We ran r²SCAN on rhodium metal (space group Fm-3m) (uniaxial strain ε_zz, z ⊥ (111), ε_xx = ε_yy = ε_xy = 0) (remark: run without spin, though a magnetic state lies lower at the highest stress) and found that its E_strain at tensile strain ε = 1.2% is 3.2 meV/atom, its E_strain at tensile strain ε = 3% is 19.1 meV/atom, its E_strain at tensile strain ε = 6% is 70.1 meV/atom and its E_strain at tensile strain ε = 9% is 144.0 meV/atom.